surface reaction SiH3N(CH3)2* → SiH2N(CH3)2* + H* on the Si-terminated IrSi(011) surface (axes b < a < c) by rev-vdW-DF2 (remark: this method missed its lab check; a pose with a barely broken bond is lower; it probably has a faster way to split; the saddle is mainly another motion than the bond's breaking) → activation barrier from the adsorbed reactant 0.06 eV
free-standing GeO2(101) thin film (rutile, P42/mnm, 6 cation layers), zero adsorbate coverage by one-shot HSE06 on r2SCAN+rVV10 orbitals and geometries (remark: not checked against measurements; the k-mesh can miss a band edge) → electron affinity (from the bulk band edge, mean of both faces) 4.97 eV